{"compound": "V_Ga + 2 H near the Al2O3/GaN(0001) interface", "system": "Al2O3/GaN interface 1, gallium-polar (0001) orientation of the GaN, 3.4 Å into the GaN", "method": "DFT-r2SCAN", "remark": "one site in one model; not checked against measurements", "binding energy (positive if bound) relative to 2 separate atoms of interstitial H 5.1 Å into the GaN (Fermi level at the CBM of GaN) [eV]": 7.01}